According to rev-vdW-DF2, the formation of Ta(NH)* and CH₃OH* from Ta(CH₃O)(NH)* and H* on the nitrogen-terminated (101̄1) facet of ε-TaN (remark: this method puts whole depositions too far uphill) has a ΔE_rxn (species adsorbed separately) of 1.99 eV.

At the r²SCAN level, interstitial H (Hᵢ) in β-silicon nitride (overall spin moment 1 μB when the defect charge is 0, 0 μB when it is -1, metastable arrangement when it is 0) (remark: one charge is never the lowest (negative U); from an extrapolated curve; such barriers missed their lab check, and real ones can be far lower) shows a non-radiative electron-capture barrier by Marcus theory, starting from charge state 0 of 0.77 eV, a classical barrier for hole capture at charge state -1 (configuration-coordinate diagram) of 0.00 eV and a Marcus-theory energy barrier to hole capture, initial charge -1 of 0.00 eV.

According to r²SCAN+rVV10, dichlorobis(cyclopentadienyl)hafnium adsorbed on a full inhibitor layer of aniline (bound by aniline → C6H6N* + ½ H2; 5.4 per nm²), less one molecule per cell, on bare Cu(111) (1.48 nm² cell) has a smallest separation between an Hf atom of the molecule and an H atom of an inhibitor of 3.28 angstrom, a z-position of the precursor Hf relative to the top heavy atom of the undisturbed layer of 3.6 angstrom and a Bader charge of the adsorbate of 0.00 e.

At the PBEsol level, sulfur substituted for aluminum at the (101)[010] symmetrical tilt grain boundary in theta-CuAl₂ (A = 0.92 nm² per solute) (remark: not checked against measurements; a lower structure of the clean boundary exists) shows a minimum segregation energy over all sites, relative to a substitutional site in bulk CuAl₂ (negative if bound) of -0.41 eV.